DFT results

Sc6RuSe2 [P-62m]; LDA (VWN); density of states within about 0.4 eV of the Fermi level 1.016 states/eV per atom
ordered PtSSe0.5Te0.5 [No. 10], neutral platinum-site vacancy (next to 4 S and 2 Se), 24 atoms/cell; r²SCAN-L; density of states within about 0.4 eV of the Fermi level 0.415 states/eV per atom
IrCo3Si2 [Pmc21], neutral Ir-on-Co antisite (next to 4 Si), 24-atom cell; PBEsol; density of states within about 0.4 eV of the Fermi level 0.832 states/eV per atom; spin polarisation near the Fermi level -5.64 %; net spin moment of the cell 3.173 μB; largest spin moment on one atom 0.520 μB
Ni5Al2Ge [No. 12], germanium-site gallium, substitution level 1/4; r2SCAN; density of states within about 0.4 eV of the Fermi level 0.576 states/eV per atom